{"compound": "rhombohedral NaBi2TaO6", "space_group": "R3", "system": "W on the Ta site, 1 out of 4", "method": "DFT (r2SCAN)", "remark": "doubtful: differences from other cells or methods may come from unequal k-meshes, smearings or other settings", "maximum spin magnetic moment on a single atom [μB]": 0.437}
{"compound": "Sr3BiS4", "space_group": "I4/mmm", "system": "neutral H interstitial, 32-atom cell, from the pure elements", "method": "WC", "remark": "doubtful: it includes the strain energy of another functional's geometry", "energy of formation [eV]": 0.3}
{"compound": "orthorhombic RhAsS", "space_group": "Pca21", "method": "DFT (r2SCAN)", "E_f [eV per atom]": -0.8}
{"compound": "tetragonal thallium periodate", "space_group": "I41/a", "method": "DFT-LDA", "calculated direct band gap [eV]": 2.615}
{"compound": "monoclinic Zr6N5", "space_group": "C2/m", "system": "(110)-oriented surface, 9.3-Å-thick slab", "method": "DFT (r2SCAN)", "WF [eV]": 3.4}
{"compound": "triclinic V3TaNb2C6", "space_group": "P-1", "method": "hybrid DFT (HSE06)", "electronic density of states near the Fermi level (within about 0.4 eV) [states/eV per atom]": 0.336}
{"compound": "trigonal Cr3TeSe8", "space_group": "P-3m1", "method": "r²SCAN+rVV10", "calculated band-gap energy [eV]": 0.0}
{"compound": "tetragonal Y2Sc5InN8", "space_group": "P4/mmm", "system": "neutral Sc vacancy (site 1 of 2), simulation box of 32 atoms", "method": "optB86b-vdW", "remark": "doubtful: the moment doesn't fit the electron count, so bands are partly filled on this k-mesh", "total magnetic moment per cell [μB]": 0.766, "maximum spin magnetic moment on a single atom [μB]": 0.082}